Calculated properties

intermetallic Ir$_{3}$Ni [P4/mmm, #123] by HSE06 hybrid DFT => electronic DOS in a window of about ±0.4 eV centered on the Fermi energy 0.658 states/eV per atom